Computed values

## regular Si-N bond near the interface of Si3N4 on the polar faces of GaN, 1.1 Å into the amorphous Si3N4 from interface 2, the N face, (000-1), of GaN against Si3N4, total charge 0, reaction: Si-N + H2O → Si-OH + H-N
r2SCAN + harmonic transition-state theory results
remark: one path at one site in one model; the bonds that change differ from those named; an end point may not be fully relaxed; may include a change elsewhere in the stack; more than one step, with one saddle converged; only H's modes are counted, with one too many at the saddle; no tunnelling; not checked against measurements
forward H/D kinetic isotope effect at 125 °C: 1.0
forward H/D kinetic isotope effect at 400 °C: 1.0